We ran r2SCAN meta-GGA on monoclinic Ba3Au2O6 (space group C2/m, no. 12) and found that its volume is 20.9 Å³/atom. When Li3BaCd2P3 (space group R3m) is calculated with r²SCAN+rVV10, the volume is 20.2 Å³/atom.